Rh adatom on free-standing O-doped 1H-WS2 monolayer (one upper-face S replaced by O); rev-vdW-DF2 on r2SCAN+rVV10 geometries (remark: the same calculation in r2SCAN+rVV10 missed its lab check); adsorption energy at the most stable site, relative to the isolated atom (positive = bound) 2.99 eV; saddle-point energy for passing through, measured from the free-atom limit 1.79 eV; energy at the global minimum site vs. adatom on the pristine sheet 0.00 eV; transition-state energy for passing through the sheet, relative to an adatom on the pristine sheet 4.78 eV